* SrPt3Ga2 (P6/mmm, No. 191): DFT (r2SCAN) states at Fermi level with spin-orbit coupling 0.20 per eV per atom
* LiC2HO4·H2O (P1, No. 1): DFT (r2SCAN) volume 9.1 Å³/atom
* UPu5P6 (C2/m): DFT (r2SCAN) net magnetic moment 2.30 μB/atom
* BiPaV2O8 (I-4m2, No. 119): hybrid DFT (HSE06) theoretical band gap 1.10 eV